## hcp Ru, -3% biaxial strain in the (10-10) plane
PET-OMAD-S (machine-learned potential) results
lowest optical phonon frequency at Γ (imaginary shown as negative): 217.7 cm-1